First-principles data

formula & space group & system & functional & remark & result \\
\hline
hydrogen interstitial close to the amorphous HfO$_{2}$/amorphous InGaZnO$_{4}$ interface & - & 1.9 Å inside a-InGaZnO$_{4}$ from interface 1, O coordination number 1 (q = +1) and 1 (q = -1) & HSE06 & one site in one model; one charge is only metastable; the glass itself may hold the carrier; the H stays a proton, with its electrons on the stack's own atoms; its depth differs with its charge; this method missed its lab check & transition level above valence band of amorphous InGaZnO4 (+1/-1) 3.37 eV; transition level below conduction band of amorphous InGaZnO4 (+1/-1) -0.75 eV; transition level above valence band of amorphous HfO2 (+1/-1) 3.12 eV; transition level below conduction band of amorphous HfO2 (+1/-1) 2.44 eV \\
bare RuAl(110) & - & surface Ru atom (bonded to 6 Al and 4 Ru, and to C of the adsorbate; level with the adsorbate-free surface's top heavy atom) beside intact adsorbed COS, coverage 1.00 per nm² & RPBE ΔSCF on r2SCAN+rVV10 geometries & its lab check passed, but had no case like this; at best metastable, as a reacted form is lower & core-level Ru 3d5/2 binding-energy shift (relative to the substrate's own line) 0.22 eV \\
[Co(NH$_{3}$)$_{4}$(H$_{2}$O)$_{2}$]3+ cation in aqueous media & - & octahedral, spin multiplicity 1 & B3LYP-D4/C-PCM with no outer waters & - & shortest bond length from Co to ammonia 1.931 Å; longest bond length from Co to ammonia 1.965 Å; bond length from Co to water 1.981 Å \\
In-Ga-Zn oxide (amorphous, 1:1:4 metal atomic ratio) & - & Zn atom (bonded to 4 O at 1.92 to 2.03 Å), pristine, quenched model 4 & r2SCAN with semicore states & such values missed their lab check; a learned potential made the glass & quadrupole coupling C_Q of ⁶⁷Zn 21.8 MHz \\
pristine (010) facet of Pnma NiSi (smallest lattice constant b) & - & surface Ni atom (bonded to 4 Si, and to C of the adsorbate; level with the adsorbate-free surface's top heavy atom) beside reacted CF2 (split into CF (on Ni and Si) and F (on Si)), adsorbed at an areal density of 0.89/nm² & PBEsol ΔSCF on r2SCAN+rVV10 geometries & its lab check passed, but had no case like this; the thin slab distorts; the surface is metastable, as it has a lower form; its calibration, in a metal, may not carry over; other products may be lower & core-level Ni 2p3/2 binding energy (from the Fermi level, calibrated to one measured line) 852.98 eV \\
In-Ga-Zn oxide (amorphous, 4:1:1 metal atomic ratio) & - & O atom (bonded to 4 In; 2.07 Å from the defect) at interstitial H (charge -1; as a hydroxyl; nearest metals In at 2.4 Å, In at 2.5 Å, In at 2.8 Å, In at 2.9 Å and In at 2.9 Å) & LAK on r2SCAN geometries & such values missed their lab check; a learned potential made the glass; it may ionize in a larger cell; metals trap two of the electrons, and in HSE06 such forms are almost never as stable as charge +1; includes a lasting rearrangement of the glass & quadrupole coupling C_Q of ¹⁷O 2.68 MHz \\
the gas-phase abstraction ZrCl4 + SiH3 → ZrCl3 + SiH3Cl & - & - & PBE0-D3(BJ)//ωB97X-D3(BJ) & the same calculation in ωB97M-V missed its lab check on activation energies; the saddle lies below the separated products & activation enthalpy at 298 K (from separated reactants, doublet path) 3.4 kJ/mol \\
gaseous nBu⁺ & - & singlet, rearranged, cation of: butyl radical & ωB97X-D3(BJ) & - & zero-point energy 3.197 eV \\
gas-phase reaction WF5 + SiH4 → WHF4 + SiH3F & - & - & ωB97M(2)//PBE0-D3(BJ) & not checked against measurements & activation enthalpy at 298 K (one step, from separated reactants) 32.7 kJ/mol \\
Re$_{2}$ScO$_{6}$ & P2$_{1}$/c & r²SCAN geometry, b < c < a setting & LAK & - & mean Fermi velocity 2.64 ×10⁵ m/s \\
the aqueous conversion of [Zn(CH5N)(H2O)5]²⁺ (octahedral, singlet, ligand bound by 1 amine N) to [Zn(CH5N)(H2O)4]²⁺ (trigonal bipyramidal, singlet, ligand bound by 1 amine N) & - & balanced by liquid water; ligand, in any protonation state: methylamine & PBE0-D3(BJ)/SMD//B3LYP-D4 with no outer waters & not checked against measurements & standard Gibbs energy change at 25 °C 0.6 kJ/mol \\
C & Fd$\bar{3}$m & calcium substitutional (Ca$_\text{C}$), defects of charge -2 at 1 × 10²⁰ cm⁻³, no scattering by free electrons or holes & HSE06 (partly with r2SCAN force constants) + T-matrix and Boltzmann transport & the same calculation in r2SCAN missed its lab check on dopants that give free carriers; from a small supercell, whose images affect the defect strongly & lattice thermal conductivity at 200 K 622 W/(m K); lattice thermal conductivity at 400 K 470 W/(m K); lattice thermal conductivity at 600 K 423 W/(m K) \\
SiH2(NMe2)2 adsorbed on hydroxylated monoclinic HfO2(-111), with 2.3 terminal OH and 2.3 bridging OH per nm² & - & undissociated, 0.76 molecules/nm² & rev-vdW-DF2//r2SCAN+rVV10 & not checked against measurements; a bond of the surface opens & adsorption energy (negative if bound) -1.06 eV \\
O vacancy in amorphous In–Zn–O with a cation ratio In:Zn of 2:1 & - & 168-atom model no. 8 & HSE06 (relaxed in HSE06) + transition-state theory with r2SCAN prefactors & a learned potential made the glass; not checked against measurements; the highest saddle's energy is only estimated; corrected for the glass's own relaxation & log10 of the defect's diffusivity in cm²/s (charge +2, at 100 °C) -21.8; log10 of the defect's diffusivity in cm²/s (charge +2, at 200 °C) -17.0; log10 of the defect's diffusivity in cm²/s (charge +2, at 300 °C) -13.8; log10 of the defect's diffusivity in cm²/s (charge +2, at 400 °C) -11.7 \\
gas-phase dissociation Si(allyl)Me3 → Si(allyl)Me2 + CH3 & - & - & ωB97M-V//ωB97X-D3(BJ) & not checked against measurements & bond dissociation energy at 0 K 3.84 eV \\
antiparallel bilayer of SnSe2 on GaSe midway between AbbA BaC and AbbA CbA stacking & - & atomic planes listed from the bottom, A/B/C for anions, layers strained to share one in-plane unit cell & LDA & not checked against measurements & energy relative to AbbA BaC stacking 13.41 meV per unit cell; interlayer spacing between the facing atomic planes 3.111 Å; electrostatic potential step (vacuum above minus below) -91.8 mV \\
TiN(001)/m-HfO$_{2}$(010)/TiN(001) stack with 7.5 excess O nm⁻² and an interstitial O & - & in the outermost atomic layer of the electrode at interface 2, areal density 9.4×10¹³ cm⁻² & r2SCAN & one site in one model; the defect moves or rebonds away from this site; includes a wider rearrangement of the stack; only its sign was checked against measurements & shift of the electron barrier (positive if the effective work function rises) -0.01 eV \\
wurtzite Zn0.67Mg0.33O with Se on 2.08% of the anion sites & - & stress-free, one quasi-random Zn32Mg16O47Se cell & HSE06 & not checked against measurements & longitudinal sound speed along c at open circuit 6.75 km/s \\
hydrogen-free silicon oxycarbide glass with 9 atomic percent carbon (simulated as Si$_{42}$C$_{10}$O$_{64}$) & - & reaction Si-O + HCl → Si-Cl + H-O of one molecule with one Si-O bond, for one representative 1.66 Å Si–O bond, attacked Si coordinated by 3 O and 1 C, leaving O by 2 Si, Si–O–Si angle 129° & transition-state theory on r2SCAN+rVV10 & not checked against measurements; the glass is a bond-switching model; may be several orders of magnitude too high; no tunnelling or back reaction & log10 of the rate constant in s⁻¹ (once the molecule is beside the bond, 25 °C) -26.1; log10 of the rate per bond in s⁻¹ (in equilibrium with the gas at 1 bar, 25 °C) -26.4 \\
SnAu$_{2}$Y$_{2}$ & P4$_{2}$/mnm & at the r2SCAN equilibrium geometry & HSE06 + Boltzmann transport with a constant relaxation time & the same calculation in r2SCAN missed its lab check on Hall coefficients for a constant mean free path; so anisotropic that a polycrystal's value can lie far from the mean & ordinary weak-field Hall coefficient at 295 K (negative if electron-like) (field along a) -3.18 ×10⁻¹⁰ m³/C; ordinary weak-field Hall coefficient at 295 K (negative if electron-like) (field along c) 5.55 ×10⁻¹⁰ m³/C; ordinary weak-field Hall coefficient at 295 K (negative if electron-like) (averaged over directions) -0.274 ×10⁻¹⁰ m³/C \\
ZnPt$_{5}$As & P4/mmm & at the r2SCAN equilibrium geometry & r2SCAN + Boltzmann transport with a constant mean free path & this method missed its lab check & ordinary weak-field Hall coefficient at 295 K (negative if electron-like) (field along a) 5.88 ×10⁻¹⁰ m³/C; ordinary weak-field Hall coefficient at 295 K (negative if electron-like) (field along c) 2.53 ×10⁻¹⁰ m³/C; ordinary weak-field Hall coefficient at 295 K (negative if electron-like) (averaged over directions) 4.76 ×10⁻¹⁰ m³/C \\
a-InGaZnO$_{4}$ (cooling rate 270 K/ps) & - & O atom (bonded to 2 In and 2 Zn; 2.57 Å from the defect) at an O vacancy (charge 0; the missing O was bonded to 1 In, 2 Ga and 1 Zn; nearest metals Ga at 1.5 Å, Zn at 1.7 Å, Ga at 2.4 Å, In at 2.5 Å and In at 3.5 Å) & r2SCAN & not checked against measurements; a learned potential made the glass; with the core hole its sign may differ & initial-state O 1s binding-energy shift (relative to its element's mean in the defect-free film) 0.33 eV; initial-state O 1s binding-energy shift (relative to the same atom without the defect) 0.11 eV \\
the aqueous oxidation of the Ge-H bond of GeH(SiH3)2-H (a cluster model of SiGe) by peracetic acid & - & 3 further explicit waters, etchant at 1 mol/L, one-step oxidation & ωB97M-V/SMD//B3LYP-D4 & this method missed its lab check & Gibbs energy of the reactant complex relative to the separated reactants (25 °C) 24.0 kJ/mol; Gibbs energy of the product complex relative to the separated reactants (25 °C) -332.6 kJ/mol \\
Si(100)-(2×1), with one OH and one H on each dimer, and every OH on the same side of the row & - & band of the O-H stretch of OH bonded to Si (2 modes per cell) at the reacting site before the step O-H* + Hf(NEtMe)4 → O-Hf(NEtMe)3* + HNEtMe, 1.2 nm² cell & PBEsol & - & harmonic wavenumber (intensity-weighted mean) 3675 cm-1 \\
C2(ads) on Ru(10$\bar{1}$1) & - & - & rev-vdW-DF2 & this method missed its lab check & formation energy (against CH4(g) and H2(g)) 2.58 eV \\
a-SiOₓ (x = 1.5, Si$_{44}$O$_{66}$ model) & - & reaction Si-Si + HF → Si-F + H-Si of one molecule with one Si-Si bond, at one 2.42 Å bond picked for a low transition state, with the attacked Si bonded to 2 O and 2 Si, and the leaving Si to 2 O and 2 Si at angles of 101°, 105° and 125° to the bond, in the product & r2SCAN+rVV10 & the glass is a bond-switching model & distance from the attacked Si to the leaving Si 3.70 Å; distance from the attacked Si to the molecule's F 1.63 Å; distance from the molecule's F to the transferred H 2.40 Å; distance from the leaving Si to the transferred H 1.48 Å \\
Si$_{0.5}$Ge$_{0.5}$(100)(2×1) with one Cl per dimer atom & - & etch step Cl2(g) → Cl (held as an anion, near the surface but with no covalent bond to it) + Cl (on the site's own Si and its neighbour Ge), with the surface's Si-Ge parted (the first reaction of Cl2 near the Si-Si back bond of (*Ge)(*GeCl)(*Si)SiCl), A = 1.22 nm² per surface cell & HSE06-D3(BJ)//r2SCAN+rVV10 & r2SCAN+rVV10 missed its lab check on barriers; another bond may react more easily; one random arrangement of the alloy & activation barrier (from the adsorbed state) 0.69 eV; transition-state energy (relative to the separated reactants) 0.48 eV; reverse barrier 0.52 eV; overall barrier (largest rise from any state to a later one) 0.69 eV \\
amorphous Ta$_{2}$O$_{5}$ with 4.7 OH/nm² & - & reaction O-H* + MoOF4 → O-MoF4(OH)*, slab cell with a surface area of 1.27 nm² & r2SCAN+rVV10 & this method missed its lab check on barriers; a lower path may exist; a proton moves first, over the path's highest saddle; one patch of a glass that a learned potential made; the slab has a lower form & transition-state energy of a proton's move on adsorption (relative to the separated reactants) -1.14 eV \\
NiZr$_{4}$P & P4/mcc & at the r2SCAN equilibrium geometry & HSE06 + Boltzmann transport with a constant mean free path & not checked against measurements & transverse orbital magnetoresistance Δρ/ρ (averaged over three axes, with field times mean free path at 100 T nm) 4.9 %; transverse orbital magnetoresistance Δρ/ρ (averaged over three axes, with field times mean free path at 1000 T nm) 110 %; longitudinal orbital magnetoresistance Δρ/ρ (averaged over three axes, with field times mean free path at 100 T nm) 2.1 %; longitudinal orbital magnetoresistance Δρ/ρ (averaged over three axes, with field times mean free path at 1000 T nm) 31 % \\
the gas-phase abstraction Ga(C2H5)3 + OH → Ga(C2H4)(C2H5)2 + H2O & - & - & r2SCAN-D4//ωB97X-D3(BJ) & - & reaction enthalpy at 298 K -124.3 kJ/mol \\
the reaction CC(O)CHCO* → CHC(C)O* + CO* on Mo(111) & - & - & harmonic transition-state theory on RPBE//rev-vdW-DF2 & - & log10 of the forward rate constant in s⁻¹ (200 °C) 5.0; log10 of the forward rate constant in s⁻¹ (300 °C) 6.4; log10 of the forward rate constant in s⁻¹ (400 °C) 7.4; log10 of the backward rate constant in s⁻¹ (300 °C, per site at unit coverages) 4.4 \\
otherwise H-covered Ge(110) & - & band of the symmetric Ge-H stretch of GeH3 bonded to Ge (one mode per cell) at the reacting site before the step GeH3* → GeH* + H2(g) (at two bonded surface atoms (Ge-GeH3 and Ge-H)), 1.4 nm² cell & rev-vdW-DF2 & - & harmonic wavenumber 2030 cm-1 \\